First-principles data

At the HSE06+BSE level, HfO6Sc2Sr (space group #148) shows an E_b (lowest direct exciton) of 0.974 eV, a lowest optically allowed excitonic transition energy of 5.275 eV and a n at 589 nm including e–h interaction of 2.105. At the HSE06+BSE level, CClN (space group #160) shows an E_b (lowest direct exciton) of 3.843 eV, a lowest optically allowed excitonic transition energy of 4.657 eV and a n at 589 nm including e–h interaction of 1.706.